In2Ga6Se5S3 in P3m1, at 1.5 GPa by PBE+D3(BJ) -> calculated Eg 0.8 eV